Simulation summary

Sr6N2BiSb (Fm-3m)
functional: DFT (r2SCAN)
incompressibility: 49 GPa

ordered MoS₁.₂Se₀.₈ (Cm)
functional: rVV10
incompressibility: 53 GPa

Hf₃ZrCo₄Zn₄ (Cm)
functional: PET-OMat-S (machine-learned potential)
incompressibility: 141 GPa

LiAl2Pt3Pd6 (C2/m)
functional: DFT-PBEsol
incompressibility: 193 GPa

PdPt₃In₄ (Im3̄m)
functional: DFT-PBEsol
incompressibility: 156 GPa

ordered Nb₃Se₀.₂₅S₀.₇₅ (Fm3̄)
functional: SevenNet-l3i5 (machine-learned potential)
incompressibility: 191 GPa

PtCuAl (F-43m)
functional: DFT-PBEsol
incompressibility: 143 GPa

Y₆Ni₃PtAg₆ (P6̄)
functional: SevenNet-0 (machine-learned potential)
incompressibility: 74 GPa

Ca₃Bi₃As₂PSe₃ (Cm)
functional: MACE-MPA-0 (machine-learned potential)
incompressibility: 49 GPa

AgPd3Au2Sn8 (Pm)
functional: PET-MAD-S 1.6 (machine-learned potential)
incompressibility: 75 GPa

La₃Al₂Ga₂ (Immm)
functional: PET-MAD-S 1.6 (machine-learned potential)
incompressibility: 49 GPa

SrCd₆Zn₂Ag₂ (Amm2)
functional: DFT (r2SCAN)
incompressibility: 59 GPa

ZrW₄Mo₅ (P4/mmm)
functional: DFT-PBEsol
incompressibility: 262 GPa

NiPS (P21/c)
functional: DFT-PBEsol
incompressibility: 140 GPa

TmVO4 (I41/a)
functional: PET-OMat-S (machine-learned potential)
incompressibility: 149 GPa

V₅Rh₄Pd (P4/mmm)
functional: HISS
incompressibility: 263 GPa

Co2Ni2Cu3 (R3m)
functional: PET-OMat-S (machine-learned potential)
incompressibility: 174 GPa

SrCaAg₂F₈ (I422)
functional: SevenNet-l3i5 (machine-learned potential)
incompressibility: 61 GPa

Ti₃NbCo₄Cu₂ (Amm2)
functional: DFT (r2SCAN)
incompressibility: 180 GPa

ZrICl (Cm)
functional: PET-OMat-S+D3(BJ) (machine-learned potential)
incompressibility: 28 GPa

body-centered cubic columbium
functional: DFT-PBEsol
incompressibility: 184 GPa
experimental value: bulk modulus 170.2 GPa (bcc)

Cu₄Ge (I4/m)
functional: DFT-PBEsol
incompressibility: 153 GPa

Sc₄Ru₂PdGa (R3̄m)
functional: PET-OMAD-S (machine-learned potential)
incompressibility: 123 GPa

Zr2TaGe2 (P4/mbm)
functional: PET-OMat-S (machine-learned potential)
incompressibility: 143 GPa

LiLaAu₂Zn₂ (C2/m)
functional: DFT (r2SCAN)
incompressibility: 79 GPa

TaCo₂NiSi₅ (P3m1)
functional: DFT-PBEsol
incompressibility: 190 GPa

ordered Ge₂.₅Si₁.₅C (Imm2)
functional: DFT-PBEsol
incompressibility: 104 GPa

ZrS₂I₂ (C2/m)
functional: rVV10
incompressibility: 19 GPa

Sn2Ge6SeS3Te4 (Pm)
functional: PET-OMat-S (machine-learned potential)
incompressibility: 32 GPa

Nb₂WSi₆ (C222)
functional: hybrid DFT (HSE06)
incompressibility: 208 GPa

Ti2Ru3Ga (P4/mmm)
functional: PET-OMat-S (machine-learned potential)
incompressibility: 201 GPa

CePdAl3 (I4mm)
functional: DFT-PBEsol
incompressibility: 97 GPa